{"compound": "Co4Ir3", "space_group": "#71", "system": "Li at infinite dilution", "method": "DFT (r2SCAN)", "heat of solution of Li [eV]": -0.16, "heat of solution of Li at saturation [eV]": 0.63, "change of volume by one atom of Li [Å³]": 1.1}